Calculated properties

Formula  Symmetry  Method  Shear modulus (Hill average) [GPa]  Young's modulus (Hill average) [GPa]  Energy relative to the Fm-3m structure [meV/atom]  Poisson's ratio (Hill average)  Longitudinal speed of sound in a polycrystal [km/s]  Transverse speed of sound in a polycrystal [km/s]
rhombohedral Ba2AuP  R3m  MACE-MPA-0 (machine-learned potential)  8.77  23.70  3.82  0.352  2.611  1.249